Computed values

Calculations on GeS2 in P4_2/nmc with HSE06@PBE yield a calculated E_gap of 2.1 eV. Measurements on GeS2 (amorphous) find an optical gap of 3.07 eV.

With DFT (PBEsol), we obtain for a neutral Cu interstitial in InGa5PAs5 in P3m1 (36-atom cell) a largest displacement magnitude among host-lattice atoms of 0.122 Å.

With DFT (PBEsol), we obtain for the (001) surface of Hf3CN2 in Immm (d_slab = 19.3 Å) a density of states within about 0.2 eV of the Fermi energy of 0.304 states/eV per atom.

With DFT (PBEsol), we obtain for WMoO4 in P-6m2 a calculated widest band gap in the vicinity of the Fermi level of 0.428 eV and a calculated E_gap (HOMO-LUMO) of 0.428 eV.

With DFT (PBE), we obtain for the Ti_Hf^0 defect (site 2 of 2) in Hf2Ti2NbN5 in Cm (30 atoms per supercell) a density of states within about 0.4 eV of the Fermi energy of 0.384 states/eV per atom.

With DFT (PBEsol), we obtain for the (100) surface of Mg3H2Cl4 in I4/mmm (d_slab = 10.9 Å) an ionisation energy of 7.4 eV.

Calculations on a (10-10) film of CdSe (about 15 Å thick, with S for the outermost Se) with hybrid DFT (HSE06) yield an ionisation energy of 6.4 eV.

With DFT (PBEsol), we obtain for the Cs_Ba defect in BaMg2Zn2Si3 in P-4m2 (substituted fraction x = 1/4) a density of states within about 0.4 eV of the Fermi energy of 0.204 states/eV per atom.

Calculations on the V_Ga^0 defect in GaBP2 in R3m (biaxial ε_∥ = +1% in (0001) ({111} in cubic indices), 28 atoms/cell) with DFT (PBE) yield an average nearest-neighbor outward relaxation at the defect site of -0.287 Å and a largest displacement magnitude among host-lattice atoms of 0.402 Å.

With revTPSS, we obtain for the Al_Ga defect in A15 Nb3Ga (x_Al = 25%) a density of states within about 0.4 eV of the Fermi energy of 1.253 states/eV per atom.

With DFT (r2SCAN), we obtain for Ag5CuSn2 in Pmm2 (remark: doubtful: it includes the strain energy of another functional's geometry) a formation energy from the elements of 0.1 eV atom⁻¹.

With PET-MAD-S 1.6 (machine-learned potential), we obtain for the (110) surface of Ba2AgSb in Fm-3m (11.8 Å film) a surface formation energy of 0.5 J/m².